Computed values

compound, space group, functional, result
Al2AgPtTi2, "P-6m2, #187", r2SCAN, "DOS near EF (about ±0.2 eV) 0.797 states/eV per atom; Drude plasma energy ħω_p averaged over directions 4.292 eV; intraband plasma frequency ωp (E ∥ ab) 2.842 eV; Drude plasma energy ħω_p along the c axis 6.254 eV; ρ0λ averaged over transport directions 10.27 10⁻¹⁶ Ω m²; bulk resistivity × MFP, basal plane 21.98 10⁻¹⁶ Ω m²"
SnGe7, P-4m2, HSE12, volume per atom 24.2 Å3/atom
Al2Cd2ZnS6, "P1, #1", r2SCAN, formation energy -1.04 eV per atom
Li2RbCsTe2, "P4mm, #99", HISS+SOC, calculated bandgap 2.99 eV